First-principles data

| Crystal | Symmetry | System | Theory | Remark | Result |
|---|---|---|---|---|---|
| 2H-aluminum nitride | - | Li_Al-H_i associate | DFT-HSE06 | - | metastable (3−/2−) thermodynamic transition level above the valence band edge 3.49 eV; metastable (3−/2−) thermodynamic transition level below the conduction band edge 2.11 eV |
| HfSiO4 (hafnium silicate) | I41/amd, no. 141 | P_Si | PBE0 | some electrons of P_Si(-5) may be the host's own; P_Si(-5) may not be converged | metastable (5−/4−) thermodynamic transition level above the valence band edge 6.91 eV |
| m-hafnium oxide | - | Ta_Hf-H_i associate | DFT-HSE06 | - | metastable (1+/2+) thermodynamic transition level above the valence band edge 4.32 eV; metastable (1+/2+) thermodynamic transition level below the conduction band edge 1.37 eV; metastable (0/1+) thermodynamic transition level above the valence band edge 2.99 eV; metastable (0/1+) thermodynamic transition level below the conduction band edge 2.70 eV |
| alpha-quartz germanium dioxide | P3121, no. 152 | F_O-V_O associate | DFT-HSE06 | F_O–v_O(+3) may not be converged | metastable (2+/3+) thermodynamic transition level above the valence band edge 2.74 eV; metastable (2+/3+) thermodynamic transition level below the conduction band edge 2.73 eV |